Sr5O3 (Cmcm) by r²SCAN → largest atomic moment 0.08 μB, magnetisation 0.00 T, size of the spin polarisation at Fermi level 15 %, lead of parallel spins over the best other order 59 meV per magnetic atom
VMn4B3 (I4/mcm) by r²SCAN → shear modulus 165 GPa, Young's modulus 393 GPa